Computed values

rev-vdW-DF2 gives solid In(C7H14NOS)3 (C7H14NOS has SMILES CC(C)N(C(=O)[S-])C(C)C) (P1̄ molecular crystal with 2 formula units in the primitive unit cell) a mass density of 1.423 g cm⁻³ and a lowest optical phonon frequency at Γ of 25 cm-1.

r2SCAN+rVV10 gives the tetragonal (P42/nmc) phase of ZrO₂ doped with Co on 9.38% of cation sites, with 4.69% of the O sites vacant for charge compensation (σ = 0, single SQS configuration, Zr₂₉Co₃O₆₁) a ρ of 5.953 g cm⁻³ and an effective polar vibrational mode frequency of 252 cm-1.

r2SCAN+rVV10 predicts that polar orthorhombic ZrO₂ (space group 29) with cation-site Ba at 3.12% and compensating O vacancies on 1.56% of the O sublattice ((111) film, ε_xx = ε_yy = +3%, single SQS cell (Zr₃₁BaO₆₃)) has a ρ of 5.830 g cm⁻³ and an effective polar vibrational mode frequency of 262 cm-1.

rev-vdW-DF2 gives solid Hf(C6H10NO)2(NEt2)2 (C6H10NO has SMILES CN=C(C)C=C(C)[O-]) (molecular crystal, C2/c symmetry, primitive-cell Z = 2, hypothetical structure with the Zr analogue as template) a mass density of 1.509 g cm⁻³ and a unit cell dimension along the unique axis of 15.269 Å.

PBEsol gives randomly located hydrogen interstitial defects (H_i) in CoSi₂ (Fm3̄m) (concentration of 12.1 per 100 host sites) (remark: not fully relaxed) a mass density of 5.00 g cm⁻³ and a ΔV/V_0 vs. the defect-free crystal with equal site count (uncertainty ≥ 0.5 percentage points) of 2.2 %.

r2SCAN+rVV10 predicts that wurtzite Al₀.₇₅Sc₀.₂₅N containing 8.33 at.% gallium relative to total cations (σ = 0, single SQS configuration, Al₃₂Sc₁₂Ga₄N₄₈) has a ρ of 3.601 g cm⁻³, an ω_eff,⊥ of the polar phonons (⊥ c) of 617 cm-1 and an effective polar phonon frequency along c of 516 cm-1.

r2SCAN+rVV10 gives wurtzite AlN containing 8.33 at.% indium relative to total cations ((0001) film, ε_xx = ε_yy = 0%, single SQS cell (Al₄₄In₄N₄₈)) a ρ of 3.735 g cm⁻³, an ω_eff,⊥ of the polar phonons (⊥ c) of 655 cm-1 and an effective polar phonon frequency along c of 602 cm-1.

r2SCAN+rVV10 predicts that Be-doped wurtzite GaN with 12.5% cation substitution and compensating N vacancies on 4.17% of N sites (σ = 0, single SQS configuration, Ga₄₂Be₆N₄₆) has a ρ of 5.688 g cm⁻³, an ω_eff,⊥ of the polar phonons (⊥ c) of 571 cm-1 and an effective polar phonon frequency along c of 547 cm-1.

r2SCAN+rVV10 gives P21/c-phase HfO₂ with 3.12% of cation sites La, 3.12% of cation sites Gd and 1.56% of O sites vacant to compensate charge (σ = 0, single SQS configuration, Hf₃₀LaGdO₆₃) a ρ of 9.946 g cm⁻³ and an effective polar vibrational mode frequency of 334 cm-1.

rev-vdW-DF2 gives solid Al2(C5H12N2)(Me)4 (P2/c molecular crystal with 2 formula units in the primitive unit cell) a mass density of 1.094 g cm⁻³, a unit cell dimension along the unique axis of 7.299 Å and a lowest optical phonon frequency at Γ of 49 cm-1.

r2SCAN+rVV10 gives Pca2₁ HfO₂ with 12.5% Ce on the cation sites (σ = 0, single SQS configuration, Hf₂₈Ce₄O₆₄) a ρ of 10.006 g cm⁻³ and an effective polar vibrational mode frequency of 294 cm-1.

r2SCAN+rVV10 gives P21/c Hf₀.₅Zr₀.₅O₂ with 12.5% of the cations replaced by Ce (coherent with the (001) plane of the polar phase at -2% biaxial strain, in its own most stable orientation, one SQS supercell (Hf₁₄Zr₁₄Ce₄O₆₄)) (remark: the monoclinic phase is strongly distorted) a ρ of 7.981 g cm⁻³ and an effective polar vibrational mode frequency of 326 cm-1.

r2SCAN+rVV10 gives the tetragonal (P42/nmc) phase of Hf₀.₅Zr₀.₅O₂ with cation-site Al on 3.12% of cation sites and anion-site F on 1.56% of anion sites (σ = 0, single SQS configuration, Zr₁₆Hf₁₅AlO₆₃F) a ρ of 8.107 g cm⁻³ and an effective polar vibrational mode frequency of 182 cm-1.

r2SCAN+rVV10 predicts that the tetragonal (P42/nmc) phase of HfO₂ doped with Sc on 12.5% of cation sites, with 3.12% of the O sites vacant for charge compensation (coherent with the (111) plane of the polar phase at 0% biaxial strain, in its own most stable orientation, one SQS supercell (Hf₂₈Sc₄O₆₂)) (remark: the tetragonal cell is distorted, and is tetragonal only on average) has a ρ of 9.711 g cm⁻³ and an effective polar vibrational mode frequency of 243 cm-1.

r2SCAN+rVV10 predicts that monoclinic (P21/c) HfO2 with Nb on 3.12% of the cation sites and N on 1.56% of the anion sites (stress-free, one quasi-random Hf31NbO63N cell) has a ρ of 10.085 g cm⁻³ and an effective polar vibrational mode frequency of 347 cm-1.

r2SCAN+rVV10 gives wurtzite Zn0.67Mg0.33O with Y on 8.33% of the cation sites and compensating vacancies on 4.17% of the cation sites (stress-free, one quasi-random Zn26Mg16Y4O48 cell) a ρ of 4.659 g cm⁻³, an ω_eff,⊥ of the polar phonons (⊥ c) of 388 cm-1 and an effective polar phonon frequency along c of 340 cm-1.

r2SCAN+rVV10 gives ferroelectric ZrO₂ (space group Pca2_1) doped with lanthanum at 12.5% of the cation sites in clusters of neighboring atoms and compensated by vacancies at 3.12% of the oxygen sites (variable-cell relaxation to zero stress, Zr₂₈La₄O₆₂ supercell) (remark: the polar phase is strongly distorted) a ρ of 6.034 g cm⁻³ and an effective polar vibrational mode frequency of 232 cm-1.

r2SCAN+rVV10 gives polar orthorhombic (Pca21) HfO2 with La on 3.12% of the cation sites, Al on 3.12% of the cation sites and compensating vacancies on 1.56% of the O sites (stress-free, one quasi-random Hf30LaAlO63 cell) a ρ of 10.223 g cm⁻³ and an effective polar vibrational mode frequency of 305 cm-1.

r2SCAN+rVV10 gives the tetragonal (P42/nmc) phase of HfO₂ doped with Ba on 3.12% of cation sites, with 1.56% of the O sites vacant for charge compensation (σ = 0, single SQS configuration, Hf₃₁BaO₆₃) (remark: the tetragonal cell is distorted, and is tetragonal only on average) a ρ of 10.405 g cm⁻³ and an effective polar vibrational mode frequency of 229 cm-1.

r2SCAN+rVV10 gives wurtzite GaN containing 8.33 at.% yttrium relative to total cations ((0001) film, ε_xx = ε_yy = +1%, single SQS cell (Ga₄₄Y₄N₄₈)) a ρ of 5.934 g cm⁻³, an ω_eff,⊥ of the polar phonons (⊥ c) of 522 cm-1 and an effective polar phonon frequency along c of 484 cm-1.

r2SCAN+rVV10 gives polar orthorhombic HfO₂ (space group Pca2_1) with compensating V_O on 3.12% of O sites and Al on 12.5% of cation sites, the dopants filling adjacent cation planes normal to the b axis in turn (variable-cell relaxation to zero stress, Hf₂₈Al₄O₆₂ supercell) a ρ of 9.724 g cm⁻³ and an effective polar vibrational mode frequency of 298 cm-1.

PBEsol gives Al₂Y (amorphous) (quenched from the melt) (remark: a learned potential made the glass) a ρ of 3.70 g cm⁻³ and a volume change from the Fd-3m crystal with as many atoms (uncertain by 0.5 points or more) of 7.6 %.

r2SCAN+rVV10 predicts that ZrO₂:Sc (6.25 cat%) in the monoclinic P21/c phase with compensating V_O on 1.56% of sites (coherent with the (001) plane of the polar phase at +2% biaxial strain, in its own most stable orientation, one SQS supercell (Zr₃₀Sc₂O₆₃)) has a ρ of 5.655 g cm⁻³ and an effective polar vibrational mode frequency of 350 cm-1.

r2SCAN+rVV10 predicts that wurtzite Al₀.₆₇Sc₀.₃₃N containing 16.7 at.% gallium relative to total cations (σ = 0, single SQS configuration, Al₂₄Sc₁₆Ga₈N₄₈) has a ρ of 3.844 g cm⁻³, an ω_eff,⊥ of the polar phonons (⊥ c) of 594 cm-1 and an effective polar phonon frequency along c of 485 cm-1.